{"compound": "V6IrPt", "space_group": "Pm-3", "method": "DFT-r2SCAN", "density [g/cm3]": 10.61, "energy above the convex hull of competing phases [meV/atom]": 4, "cohesion energy [eV per atom]": 5.63, "total DOS at the Fermi energy [per eV per atom]": 0.99}
{"compound": "BaSc2Se4", "space_group": "Cmcm", "method": "DFT-r2SCAN", "enthalpy of formation [eV per atom]": -2.09}
{"compound": "K2LiFeCl6", "space_group": "P2_1/c", "method": "r²SCAN+U+rVV10", "V/N [Å³/atom]": 23.4}
{"compound": "ordered AuBr0.75Cl0.25", "space_group": "Imm2", "method": "r²SCAN+D4", "density [g/cm3]": 8.04, "energy above the convex hull of competing phases [meV/atom]": 15}
{"compound": "NaAlSi", "space_group": "Pnma", "method": "LAK", "magnetization M [μ_B/atom]": 0.00}
{"compound": "BaMn4SiP2", "space_group": "P4/mmm", "method": "DFT-r2SCAN", "density [g/cm3]": 4.75, "energy above the convex hull of competing phases [meV/atom]": 82, "cohesion energy [eV per atom]": 4.00}
{"compound": "barium zinc tungstate", "space_group": "Fm-3m", "method": "DFT-PBE", "magnetization M [μ_B/atom]": 0.00}
{"compound": "SbSeI", "space_group": "Pnma", "method": "diffusion Monte Carlo on cohesion (with LDA's fixed nodes)", "cohesive energy E_coh from diffusion quantum Monte Carlo [eV per atom]": 2.50}
{"compound": "BaLa2O4", "space_group": "P6_3/mmc", "method": "DFT-r2SCAN", "density [g/cm3]": 6.38, "energy above the convex hull of competing phases [meV/atom]": 27, "cohesion energy [eV per atom]": 6.44}
{"compound": "CsNaFeO3", "space_group": "C2/c", "method": "r²SCAN+U", "calculated energy gap [eV]": 0.88}
{"compound": "MnSn2", "space_group": "I4/mcm", "method": "DFT-r2SCAN", "largest atom-resolved magnetic moment [Bohr magnetons]": 3.58, "magnetic polarization J [T]": 0.00, "absolute spin polarisation at the Fermi level [%]": 0.0, "energy of the lowest non-ferromagnetic order relative to the ferromagnetic state [meV per magnetic atom]": -77.6, "observed": "ordered moment 2.36 μB (CuAl2 (C16) type, for Mn, 77 K, neutron diffraction)"}
{"compound": "Li4NbO2F3", "space_group": "P63/mmc", "method": "r²SCAN+rVV10", "density [g/cm3]": 4.05, "energy above the convex hull of competing phases [meV/atom]": 5, "cohesion energy [eV per atom]": 5.14}
{"compound": "MgVO2", "space_group": "I4_1/amd", "method": "r²SCAN+U", "density [g/cm3]": 4.58, "energy above the convex hull of competing phases [meV/atom]": 9}
{"compound": "Cs2NaTlAs2", "space_group": "Ibam", "method": "DFT-PBE", "calculated energy gap [eV]": 0.38}
{"compound": "potassium dicyanamide", "space_group": "R3", "method": "r²SCAN+rVV10", "enthalpy of formation [eV per atom]": -0.24}
{"compound": "RbYV2O6", "space_group": "P4/mmm", "method": "r²SCAN+U", "density [g/cm3]": 4.30, "energy above the convex hull of competing phases [meV/atom]": 19}
{"compound": "SrLaRh", "space_group": "P-3m1", "method": "DFT-PBE", "V/N [Å³/atom]": 38.6}
{"compound": "O2-LCO", "space_group": "P6_3mc", "method": "r²SCAN+rVV10", "density [g/cm3]": 5.12, "energy above the convex hull of competing phases [meV/atom]": 22, "cohesion energy [eV per atom]": 4.85, "observed": "LiCoO2 (layered, R-3m): density 5.1 g/cm³ (theoretical density)"}
{"compound": "LiCr5S8", "space_group": "F-43m", "method": "DFT-r2SCAN", "V/N [Å³/atom]": 18.0}
{"compound": "vanadyl arsenate", "space_group": "P4/n", "system": "element: V", "method": "PBEsol+U+V", "mean linear-response U [eV]": 6.97, "average intersite interaction V with the ligands from linear-response theory [eV]": 1.36, "PBEsol+U+V d-orbital weight at the VBM [%]": 0.0}
{"compound": "potassium chromium(III) sulfate", "space_group": "P-3", "method": "r²SCAN+U", "enthalpy of formation [eV per atom]": -1.93, "observed": "KCr(SO4)2 (phase not stated): formation enthalpy -562 kcal/mol (298 K)"}
{"compound": "Ce2MoTcSi2", "space_group": "P-4m2", "method": "DFT-PBE", "density [g/cm3]": 7.04, "energy above the convex hull of competing phases [meV/atom]": 76, "cohesion energy [eV per atom]": 5.62, "total DOS at the Fermi energy [per eV per atom]": 1.92}
{"compound": "Ti2TcAu", "space_group": "Fm-3m", "method": "DFT-r2SCAN", "density [g/cm3]": 10.30, "energy above the convex hull of competing phases [meV/atom]": 78, "cohesion energy [eV per atom]": 5.19, "total DOS at the Fermi energy [per eV per atom]": 0.98}
{"compound": "Fe5O8", "space_group": "R-3m", "method": "DFT-r2SCAN", "V/N [Å³/atom]": 10.7}